- WMo3N4 (P-3m1), Ru substituting for Mo (site 2 of 2), 1 in 12: rev-vdW-DF2 electronic DOS in a window of about ±0.4 eV centered on the Fermi energy 0.425 states/eV per atom